Calculated properties

1. W2SSe2Te (Cm), two-dimensional crystal, 1 layer thick: r²SCAN+D3(BJ) formation enthalpy -0.46 eV atom⁻¹
2. Al3Ga2PSb4(11-20) surface (R3m), t_film = 4.2 Å: DFT-r2SCAN VBM depth below vacuum 5.36 eV
3. MoNb3S8 (Cm), two-dimensional crystal, number of layers: 2: rev-vdW-DF2 electronic DOS in a window of about ±0.2 eV centered on the Fermi energy 0.546 states/eV per atom
4. Al4Ni3(001) surface (C2/m), t_film = 9.0 Å: vdW-DF-cx vacuum work function 4.27 eV
5. SnSi3Ge4 (P3m1): DFT-PBEsol electronic DOS in a window of about ±0.4 eV centered on the Fermi energy 0.100 states/eV per atom
6. ZnSnO3 (C2/m), (100) surface, 12.6 Å film: DFT-PBE electron affinity (EA) 5.58 eV
7. Ga2Zn2Na (I4/mmm): PET-MAD-S 1.6 (machine-learned potential) mean atomic volume 18.5 Å^3/atom
8. SnF4 (I4/mmm), two-dimensional crystal, number of layers: 2: r²SCAN+D3(BJ) (remark: doubtful) vertical height h between the lowest and highest atoms 7.650 angstrom, mean interlayer spacing ⟨d⟩ 3.893 angstrom
9. Ge3STe2 (Cm): SevenNet-0 (machine-learned potential) (remark: doubtful: it relaxed to a cell whose proportions differ from the given one's by over 8%) compression modulus 24 GPa
10. Ga4CaBaO8 (Imm2), substitutional Cl on the O site (Cl_O) (site 1 of 3), 6.25% Cl-doped: DFT-PBEsol a-axis lattice constant 8.333 angstrom, unit-cell parameter b 9.299 angstrom, lattice parameter c 5.287 angstrom, average distance from the impurity site to the 2 nearest atoms 2.350 angstrom, volume change per atom 5.661 %
11. Ta2ZrHfSe8, two-dimensional crystal: DFT-PBE mean nearest-neighbour (NN) spacing 2.631 angstrom, vertical height h between the lowest and highest atoms 3.268 angstrom, a-axis lattice constant 7.251 angstrom, unit-cell parameter b 12.61 angstrom, average nearest-neighbor distance around Hf (CN = 6) 2.674 angstrom, average nearest-neighbor distance around Zr (CN = 6) 2.691 angstrom
12. Co3RuSi4 (R3): DFT-PBEsol largest local spin magnetic moment μ_spin 0.254 μB